DFT (r2SCAN) predicts that Mn2Ba3O8 (space group R-3m) has a density of 5.33 g/cc, an energy above the lowest-energy combination of other phases of -60 meV atom⁻¹ and a cohesive energy of 5.26 eV per atom. Experiment gives Mn2Ba3O8 (R-3m) a density of 5.25 g/cm³.

an optimally tuned hybrid (PBE-based, with a spin-orbit correction) predicts that CdCu2SiSe4 (space group Pmn2_1) has a min. direct gap minus Eg (optimally tuned hybrid DFT) of 0.00 eV.

r²SCAN+rVV10 gives RuMoNb6(114) (space group I4/mmm) a surface energy per unit area of 2.8 J m⁻².

isotropic Eliashberg theory in r²SCAN gives Cd2Zr4O (space group C2/m) a superconducting critical temperature Tc from the isotropic Eliashberg equations of 2.6 K.

AMSET without the carriers' screening of phonons (r²SCAN's bands fitted to HSE06's, with spin-orbit coupling) gives Cu2BaGeS4 (space group P3_121) an electron mobility at 600 K (AMSET) of 30 cm²/Vs, a peak n-type thermoelectric power factor S²σ at 600 K from AMSET of 8.4 μW/(cm K²), a Seebeck coefficient calculated with AMSET at 600 K and an electron concentration of 10¹⁹ cm⁻³ of -336 μV/K, a maximum n-type thermoelectric figure of merit at 600 K for an assumed κL of 0.40, an electron drift mobility along the second-best axis at T = 600 K from AMSET of 30 cm²/Vs and an intrinsic electron–polar-phonon scattering rate at 600 K of 111.8 per ps.

DFT (r2SCAN) predicts that the (011) surface of NaRu2O4 (space group Pnma) has a surface energy per unit area of 1.3 J m⁻².

the Boltzmann equation for a metal (on r²SCAN's electron-phonon coupling, with PBEsol's spin-orbit correction) predicts that RuW3Ta4 (space group Pmmm) has a conduction-electron mean free path at 300 K calculated with r2SCAN plus any correction for spin-orbit interaction of 17.1 nm, a phonon contribution to the electrical resistivity at 300 K at the r2SCAN level, with any spin-orbit coupling (SOC) correction included of 7.94 μΩ·cm, an electrical resistivity of a square nanowire 8 nm wide at 300 K (r2SCAN, with any SOC correction) of 20.2 μΩ·cm, a Drude relaxation time at 300 K (r2SCAN, with any spin-orbit correction) of 21.0 fs, a resistivity anisotropy ρ_max/ρ_min of 1.29 and a ρph(300 K) along the most conductive axis of 6.96 μΩ·cm.

DFT (r2SCAN) predicts that ZnAs (space group Pbca) has an enthalpy of formation of -0.2 eV per atom.